B2GP-PLYP-D3(BJ)//ωB97X-D3(BJ) run on the gas-phase ion-pair formation e⁻ + AlCl2(OH) → AlCl2⁺ + OH⁻ + e⁻ (remark: not checked against measurements) finished: thermochemical threshold energy at 0 K = 11.47 eV
r2SCAN on r2SCAN+rVV10 geometries run on freestanding (001)-oriented HfO₂ thin film 6 cation layers thick, cut from the ferroelectric orthorhombic Pca2_1 phase, polar c axis, -3% in-plane biaxial strain, unpassivated, face labels refer to the polarization before relaxation (remark: not checked against measurements) finished: energy of the equally strained crystal that it was cut from relative to the bulk monoclinic (P21/c) phase without strain = 176.8 meV per cation